Calculated properties

Formula; Symmetry; Theory; Result
Y₂Ni₄CuGe₃; P4̄m2; DFT (r2SCAN); "wavelength (dip in reflectance) 400 nm; reflectance (dip in reflectance) 36 %"
Sr₁₆V₈O₃₁; P1; r²SCAN+U; "elastic constant (C45) -0.2 GPa; elastic constant (C46) -6.1 GPa; elastic constant (C56) -1.8 GPa"